{"compound": "rocksalt MgO/ZnO (111) superlattice", "system": "alternating 2 and 2 cation planes, zero stress", "method": "HSE06 on r²SCAN+rVV10 geometries", "remark": "not checked against measurements", "formation energy from 0.5 MgO (rock salt) + 0.5 ZnO (wurtzite) [meV per formula unit]": 133.1}